{"formula": "β-Si3N4(0001) (clean surface)", "case": "etch step *NH + HBr(g) → Br (on 1 Si) + *NH-H (HBr splitting its H-Br bond; once the site has reacted with 1 HBr), cell area 1.50 nm²", "xc": "rev-vdW-DF2//r²SCAN+rVV10", "remark": "not checked against measurements; the surface is metastable, as it has a lower form", "reactant adsorption energy (negative if bound) [eV]": -0.82, "energy of the product state with respect to the non-interacting reactants [eV]": -1.86}
{"formula": "Au3 cluster adsorbed on clean MgO(100)", "case": "most stable isomer not lying flat on the surface", "xc": "r²SCAN+rVV10", "minimum intra-cluster Au-Au bond length [Å]": 2.55, "shortest distance to a surface O atom [Å]": 2.23, "overall charge state of the cluster from Bader charge analysis [e]": -0.49, "cluster net spin magnetic moment from Hirshfeld analysis [μ_B]": 0.7, "adhesion energy from a single-point free-cluster reference at the supported geometry (positive if bound) [eV]": 2.61}
{"formula": "fluorinated m-ZrO2(-111) with 18.0 F/nm²", "case": "reaction Zr* + 4 F* + Zn(C2H5)2(g) → Zr vacancy + ZrF3(C2H5)(g) + ZnF(C2H5)(g) at a top Zr atom (originally bonded to already come out onto the surface, 6.4 Å from its site, and has 6 F), rebuilt surface, 1.33 nm² simulation cell", "xc": "HSE06-D3(BJ)//r²SCAN+rVV10", "remark": "r2SCAN+rVV10 missed its lab check on which materials etch; the surface has many rebuilt forms, and lower ones may exist; the surface is metastable, as it has a lower form", "energy change of the overall reaction per etched atom [eV]": 3.57}
{"formula": "3C polytype of SiC (F-43m) with antimony substituting for 3.12% of the carbon at a dopant density of 1.5×10²¹ cm⁻³", "case": "non-SOC calculation, ordered array of neutral impurities, host at its undoped r2SCAN lattice constants", "xc": "r2SCAN", "remark": "not checked against measurements", "Fermi level relative to the conduction band minimum of the undoped host at the same electron concentration with a jellium background [eV]": 0.644}